Simulation summary

Task: estimate the DFT (r2SCAN) result for an In atom (with a share of the trapped electrons; neighbours O at 2.08, 2.17 and 2.19 Å; nearest metal In at 2.93 Å; 2.66 Å from the defect) at interstitial H (charge -1; as a hydroxyl; nearest metals In at 2.6 Å, In at 2.6 Å, In at 2.7 Å, In at 2.8 Å and In at 3.1 Å) in amorphous oxide with a metal composition of In:Ga:Zn = 10:1:1 (remark: a learned potential made the glass; it may ionize in a larger cell; metals trap two of the electrons, and in HSE06 such forms are almost never as stable as charge +1).
Answer: n<sub>s</sub>(defect) − n<sub>s</sub>(no defect) within the same atom's sphere 0.17